First-principles data

With r2SCAN meta-GGA, we obtain for the (100) surface of Sr3Mg2In9 (space group Immm) an adsorption energy of whole H2 in r2SCAN of -0.09 eV. With r2SCAN meta-GGA, we obtain for Gd3Ni7B2 (space group P63/mmc) an elongation of the equilibrium shape of 1, a flatness of the equilibrium shape of 1.092, a share of the equilibrium shape on its main form of face of 39 %, a mean surface energy of the equilibrium shape of 1.64 J/m², a formation energy of a 5 nm particle of -0.272 eV per atom and a sphericity of the equilibrium shape of 0.96. With HSE06 hybrid DFT, we obtain for BaGa2Te4 (space group I422) a volume of 35.6 Å³ per atom. Calculations on the (001) face of CuIn2AsTe2 (space group #119) with r²SCAN+rVV10 yield a surface energy of 0.41 J/m². With r2SCAN meta-GGA, we obtain for double perovskite Sr2YRuO6 a bulk modulus of 150 GPa. Calculations on YZrNi2 (space group #11) with r2SCAN meta-GGA yield a density of 6.78 g/cm³, an energy above competing phases of 5 meV/atom, a cohesive energy of 5.18 eV/atom and a states at Fermi level of 0.68 per eV per atom. Calculations on Gd2MoO6 (space group C2/c) with r²SCAN+U yield a density of 7.07 g/cm³ and an energy above competing phases of -51 meV/atom. Calculations on the (001) face of ZrTi2Sn (space group #63) with r2SCAN meta-GGA yield a work function of 4.07 eV. Calculations on Sc5AsTe5 (space group #12) with r²SCAN+rVV10 yield an elongation of the equilibrium shape of 1.08, a flatness of the equilibrium shape of 1.15, a share of the equilibrium shape on its main form of face of 37 %, a mean surface energy of the equilibrium shape of 0.58 J/m², a formation energy of a 5 nm particle of -1.315 eV per atom and a sphericity of the equilibrium shape of 0.83. Calculations on Mg15PbB144N16 (space group #160) with r2SCAN meta-GGA yield a density of 2.80 g/cm³, an energy above competing phases of 11 meV/atom and a cohesive energy of 6.08 eV/atom. With DFT (PBEsol), we obtain for the (20-21) face of θ-TaN a surface energy of 3.26 J/m². Calculations on Mg13Ag3 (space group P-6m2) with r2SCAN meta-GGA yield a net magnetic moment of 0.00 μB per atom. Calculations on Ti15MoS32 (space group #166) with r²SCANh (remark: the magnetic order is undecided) yield a net magnetic moment of 0.04 μB per atom. With r2SCAN meta-GGA, we obtain for a N interstitial (N(i)) in Mg2As2O7·2H2O (space group #14) a change of the cell's net moment with one N atom added of 1 μB. Calculations on the (10-14) surface of Y2CTe (space group R-3m) with r2SCAN meta-GGA yield a work function of 3.64 eV. Calculations on In11TiMo12O48 (space group #1) with r²SCAN+U yield a largest atomic moment of 1.05 μB, a magnetisation of 0.18 T and a lead of parallel spins over the best other order of 1 meV per magnetic atom. Calculations on a F interstitial (F(i)) in α-Zr5Si4 with r2SCAN meta-GGA yield a binding energy of one added F atom of 3.22 eV, a volume that one added F atom takes up of 8.4 Å³ and a change of the cell's net moment with one F atom added of 0.00 μB. With r²SCAN+rVV10, we obtain for Cu7Si (space group Fm-3m) a formation energy of -0.04 eV per atom. Calculations on AgCdVO4 (space group #62) with the study of doping limits (r²SCAN, against HSE06's band edges) yield a n-type doping limit below the conduction-band bottom of 1.49 eV. Calculations on Li2Ga3SbO8 (space group #212) with r2SCAN meta-GGA yield a net magnetic moment of 0.00 μB per atom. With r²SCAN+rVV10, we obtain for Rb2NaInCl6 (space group Fm-3m) a calculated band gap of 3.84 eV. Calculations on Ag2BeSiTe4 (space group #82) with HSE06+D3 yield a calculated least direct gap of 2.03 eV, a calculated band gap with spin-orbit coupling of 1.61 eV, a density of 5.97 g/cm³ and an energy above competing phases of 6 meV/atom. With r2SCAN meta-GGA, we obtain for Au4Hg9 (space group I-43m) a formation energy of 0.09 eV per atom. With r2SCAN meta-GGA, we obtain for the (110) face of Ga2Te3 (space group #44) a surface energy of 0.28 J/m².